| compound | space group | system | functional | remark | result |
|---|---|---|---|---|---|
| magnesium boron nitride | P4/mmm, tetragonal | conduction-band electrons | HSE06 + spin-orbit coupling | - | Seebeck coefficient (1e+18 cm⁻³ doping, 300 K) -355 μV/K; Seebeck coefficient (1e+19 cm⁻³ doping, 300 K) -170 μV/K; Seebeck coefficient (1e+20 cm⁻³ doping, 300 K) -50 μV/K |
| lithium yttrium molybdate | P-1, triclinic | conduction-band electrons | r²SCAN + spin-orbit coupling | The electrons are so heavy that they may hop rather than move in bands, which the calculation assumes | Seebeck coefficient (1e+18 cm⁻³ doping, 300 K) -779 μV/K; Seebeck coefficient (1e+19 cm⁻³ doping, 300 K) -581 μV/K; Seebeck coefficient (1e+20 cm⁻³ doping, 300 K) -382 μV/K; Seebeck coefficient (1e+21 cm⁻³ doping, 300 K) -182 μV/K |